crystal & space group & system & theory & ΔE$_f$ [eV] \\
\hline
Ba$_2$ScTaO$_6$ & P4/mmm & neutral oxygen monovacancy (next to 2 Ta), pure-element reservoirs, 40-atom supercell & PBEsol & 6.49 \\